Computed values

La3YAs4 in Pm-3m / DFT (LDA) / mixing energy relative to YAs and LaAs in the Fm-3m structure 37.24 meV atom⁻¹